PBEsol run on SrCaMo2O8 (space group I-4, no. 82) (remark: doubtful: two programs disagree under PBEsol) finished: 193 nm extinction coefficient = 0.783
PBE0-1/3 run on Sr2Ca2AsBiO (space group I4mm), +3% biaxial strain in the (110) plane finished: onset of the high-absorption region (α ≥ 10/μm) = 3.499 eV, reflectance R at λ = 589 nm = 20.02 %, n at 589 nm = 2.620, n at 193 nm = 1.964, 193 nm extinction coefficient = 1.855
PBEsol run on Mg2CoCuO6 (space group R3, no. 146), on the lattice of Mg2IrCuO6 finished: magnetization M = 0.17 μ_B/atom
HSE06@PBE run on GST124, two-dimensional crystal, -2% uniaxial strain along a shortest lattice vector finished: calculated minimum vertical band gap = 0.700 eV
EAM (force field) run on Ni2Cu (space group P-3m1), +0.75% biaxial strain in the (0001) plane finished: volume per atom = 11.3 Å³/atom
rev-vdW-DF2 run on In2SnI6 (space group R3, no. 146) finished: E_form = -0.74 eV/atom
PET-OMat-S (machine-learned potential) run on Sc4CuZnGa2 (space group R-3m) finished: elastic constant C44 = 34.86 GPa, VRH Poisson's ratio = 0.288, polycrystalline longitudinal elastic wave velocity vl = 5.176 km/s, isotropic aggregate VS = 2.825 km/s, Debye temperature from elastic wave velocities = 354.8 K
PET-OMat-S (machine-learned potential) run on AgCu2In4 (space group R-3m, no. 166) (remark: without LO-TO splitting) finished: maximum zone-center phonon frequency (no LO-TO splitting) = 169 cm-1
PBEsol run on PuNi5 (space group P6/mmm) finished: DOS within ~0.2 eV of EF = 2.231 states/eV per atom, degree of spin polarisation around EF = 81.00 %, maximum local spin moment = 4.772 Bohr magnetons
rev-vdW-DF2 run on Au2AgCu2Zn2 (space group C2/m, no. 12) finished: DOS within ~0.2 eV of EF = 0.280 states/eV per atom
PET-OMat-S (machine-learned potential) run on HgMg3S4 (space group R3m, no. 160) finished: arithmetic mean of the Voigt and Reuss shear moduli = 18.21 GPa, E_Hill = 49.05 GPa, elastic constant C11 = 83.09 GPa, elastic constant C12 = 41.25 GPa, elastic constant C13 = 35.98 GPa, elastic constant C33 = 87.42 GPa
SevenNet-l3i5 (machine-learned potential) run on Cd3Hg2Se5 (space group R3m, no. 160) finished: volume per atom = 30.3 Å³/atom